| Crystal | Space group | Case | Method | Calculated band gap [eV] |
|---|---|---|---|---|
| SbAs₅S₃Se₆ | Cm, #8 | -1.5% uniaxial strain parallel to [100] | r²SCAN+D3(BJ) | 0.61 |
| MgIn2SiN4 | I-42m | +2.4% biaxial strain in the (001) plane, other dimensions held | r2SCAN | 1.43 |
| Pt₃Cu₄Sn | C2/m, #12 | lattice parameters set to Pt₃Pd₄Sn values | HSE06 | 0.00 |
| Be₄Zn₂Se₅Te | P3m1, #156 | -0.5% (0001) biaxial strain | PBEsol0 | 3.47 |
| NiGe2P3 | Cm | on the lattice of NiSi2P3 | LDA | 0.00 |
| C₁₂H₈N₂O₄ | P1̄, #2 | external pressure of 4 GPa | PBEsol+D3(BJ) | 1.93 |
| Ag2In2STe3 | C2 | at 1.5 GPa | TASK | 1.24 |
| YSbSe₃ | Cc, #9 | lattice parameters set to BiSbSe₃ values | r2SCAN | 0.62 |